{"formula": "tetragonal cadmium sulphide", "sg": "P42/mnm", "xc": "GLLB-SC", "theoretical energy band gap [eV]": 2.5, "lab value": "CdS (phase not stated): band gap 2.42 eV (direct, bulk)"}
{"formula": "rhombohedral Cd4 S1 Se4 Sn1", "sg": "R3m", "case": "fixed Pb4SnSSe4 cell", "xc": "HSE06 hybrid DFT", "theoretical energy band gap [eV]": 0.9}
{"formula": "tetragonal Al2 In2 P1 Sb3", "sg": "P-4m2", "xc": "DD-PBE0", "theoretical lowest direct band-gap energy E_dir [eV]": 0.836}
{"formula": "CdBePH", "sg": "P3m1", "xc": "PET-OMAD-S (machine-learned potential)", "ΔEf [eV atom⁻¹]": 0.1}